| Formula | Space group | Case | Method | Remark | DOS within ~0.4 eV of EF [states/eV per atom] |
|---|---|---|---|---|---|
| Rh2YbSi2 | I4/mmm, #139 | rhodium-site iron, 1 of 10 replaced | r²SCAN+rVV10 | doubtful | 2.261 |
| CuRh4Sr2Sb3 | P-4m2, #115 | neutral rhodium vacancy defect (site 3 of 3), 30 atoms per supercell | OFR2 | - | 0.637 |
| Al4Ni2MoNb | P-4m2, #115 | neutral molybdenum vacancy defect, 32 atoms per supercell | r²SCAN+SOC | - | 0.783 |
| Sn2YCa | P4/mmm, #123 | tin-site arsenic, 1 of 16 replaced | HSE06 | - | 0.488 |